Computed values

- cubic antiperovskite BiSr3N, temperature: 900, bands: hse06, doping: 20: Boltzmann transport at a constant relaxation time (r2SCAN's bands fitted to HSE06's, with spin-orbit coupling) S (p-type, 10²⁰ cm⁻³, 900 K, constant τ) 130 μV/K, hole m*_cond at p = 10²⁰ cm⁻³ and 900 K 0.35 mₑ, complexity factor N_v*K* at a hole doping level of 10²⁰ cm⁻³ and T = 900 K 1.1, maximum p-type power factor at 900 K (τ = 10 fs) 13.7 μW/(cm K²), maximum p-type power factor along the best axis at 900 K (τ = 10 fs) 13.7 μW/(cm K²), p-type power factor anisotropy at 900 K (best-axis peak over worst-axis value at the same doping) 1.0